DFT results

When Si2C3H6Cl4 (space group P-1) is calculated with r2SCAN+rVV10 shifted to the HSE06 gap, the optical absorption edge at 1 μm⁻¹ (direct transitions only) is 6.82 eV, the calculated offset of the absorption onset above the band gap is 0.25 eV, the optical absorption edge at 10 μm⁻¹ (direct transitions only) is 7.70 eV, the direct absorption coefficient at 589 nm is 0.00 per μm and the ideal solar conversion efficiency of a 0.5 micron thick PV cell without phonon-assisted absorption is 0.0 %.
We ran r2SCAN shifted to the HSE06 gap on Ba$_{2}$Ti$_{7}$O$_{16}$ (space group R$\bar{3}$) and found that its optical absorption edge at 1 μm⁻¹ (direct transitions only) is 4.09 eV, its calculated offset of the absorption onset above the band gap is 0.09 eV, its optical absorption edge at 10 μm⁻¹ (direct transitions only) is 4.26 eV, its direct absorption coefficient at 589 nm is 0.00 per μm and its ideal solar conversion efficiency of a 0.5 micron thick PV cell without phonon-assisted absorption is 0.0 %.
When NaLiGa2Se4 (space group I-4) is calculated with r2SCAN+rVV10 shifted to the HSE06 gap, the optical absorption edge at 1 μm⁻¹ (direct transitions only) is 3.17 eV, the calculated offset of the absorption onset above the band gap is 0.10 eV, the optical absorption edge at 10 μm⁻¹ (direct transitions only) is 3.81 eV, the direct absorption coefficient at 589 nm is 0.00 per μm and the ideal solar conversion efficiency of a 0.5 micron thick PV cell without phonon-assisted absorption is 3.0 %.
When CsSi(P$_{2}$O$_{7}$)F (space group P2$_{1}$) is calculated with r2SCAN shifted to the HSE06 gap, the optical absorption edge at 1 μm⁻¹ (direct transitions only) is 8.49 eV, the calculated offset of the absorption onset above the band gap is 1.21 eV, the optical absorption edge at 10 μm⁻¹ (direct transitions only) is 9.36 eV, the direct absorption coefficient at 589 nm is 0.00 per μm and the ideal solar conversion efficiency of a 0.5 micron thick PV cell without phonon-assisted absorption is 0.0 %.
We ran r2SCAN+U shifted to the HSE06 gap on CeCr$_{3}$(BO$_{3}$)$_{4}$ (space group R32) and found that its optical absorption edge at 1 μm⁻¹ (direct transitions only) is 3.70 eV, its calculated offset of the absorption onset above the band gap is 0.16 eV, its optical absorption edge at 10 μm⁻¹ (direct transitions only) is 5.53 eV, its direct absorption coefficient at 589 nm is 0.00 per μm and its ideal solar conversion efficiency of a 0.5 micron thick PV cell without phonon-assisted absorption is 0.6 %.
We ran r2SCAN shifted to the HSE06 gap on Sc2PaIO8 (space group Cmmm) and found that its optical absorption edge at 1 μm⁻¹ (direct transitions only) is 3.96 eV, its calculated offset of the absorption onset above the band gap is 0.93 eV, its optical absorption edge at 10 μm⁻¹ (direct transitions only) is 4.04 eV, its direct absorption coefficient at 589 nm is 0.00 per μm and its ideal solar conversion efficiency of a 0.5 micron thick PV cell without phonon-assisted absorption is 0.2 %.
We ran r2SCAN+U shifted to the HSE06 gap on K$_{2}$Fe(SO$_{4}$)$_{2}$·6H$_{2}$O Tutton salt and found that its optical absorption edge at 1 μm⁻¹ (direct transitions only) is 6.50 eV, its calculated offset of the absorption onset above the band gap is 2.18 eV, its optical absorption edge at 10 μm⁻¹ (direct transitions only) is 8.16 eV, its direct absorption coefficient at 589 nm is 0.00 per μm and its ideal solar conversion efficiency of a 0.5 micron thick PV cell without phonon-assisted absorption is 0.0 %.
We ran r2SCAN shifted to the HSE06 gap on La$_{6}$WO$_{12}$ (space group R$\bar{3}$) and found that its optical absorption edge at 1 μm⁻¹ (direct transitions only) is 4.65 eV, its calculated offset of the absorption onset above the band gap is 0.06 eV, its optical absorption edge at 10 μm⁻¹ (direct transitions only) is 4.94 eV, its direct absorption coefficient at 589 nm is 0.00 per μm and its ideal solar conversion efficiency of a 0.5 micron thick PV cell without phonon-assisted absorption is 0.0 %.
We ran r2SCAN+U+rVV10 shifted to the HSE06 gap on Cs$_{5}$CrCl$_{8}$ (space group Cmmm) and found that its optical absorption edge at 1 μm⁻¹ (direct transitions only) is 4.61 eV, its calculated offset of the absorption onset above the band gap is 0.35 eV, its optical absorption edge at 10 μm⁻¹ (direct transitions only) is 4.84 eV, its direct absorption coefficient at 589 nm is 0.00 per μm and its ideal solar conversion efficiency of a 0.5 micron thick PV cell without phonon-assisted absorption is 0.0 %.
When Cs2PtH4 (space group P42/mnm) is calculated with r2SCAN shifted to the HSE06 gap, the optical absorption edge at 1 μm⁻¹ (direct transitions only) is 4.44 eV, the calculated offset of the absorption onset above the band gap is 0.05 eV, the optical absorption edge at 10 μm⁻¹ (direct transitions only) is 4.52 eV, the direct absorption coefficient at 589 nm is 0.00 per μm and the ideal solar conversion efficiency of a 0.5 micron thick PV cell without phonon-assisted absorption is 0.0 %.
When KBiTeO$_{6}$ (space group P312) is calculated with r2SCAN shifted to the HSE06 gap, the optical absorption edge at 1 μm⁻¹ (direct transitions only) is 3.60 eV, the calculated offset of the absorption onset above the band gap is 0.52 eV, the optical absorption edge at 10 μm⁻¹ (direct transitions only) is 3.98 eV, the direct absorption coefficient at 589 nm is 0.00 per μm and the ideal solar conversion efficiency of a 0.5 micron thick PV cell without phonon-assisted absorption is 1.2 %.
When CsTl(SH)$_{2}$ (space group I4/m) is calculated with r2SCAN+rVV10 shifted to the HSE06 gap, the optical absorption edge at 1 μm⁻¹ (direct transitions only) is 2.99 eV, the calculated offset of the absorption onset above the band gap is 0.17 eV, the optical absorption edge at 10 μm⁻¹ (direct transitions only) is 3.73 eV, the direct absorption coefficient at 589 nm is 0.00 per μm and the ideal solar conversion efficiency of a 0.5 micron thick PV cell without phonon-assisted absorption is 4.7 %.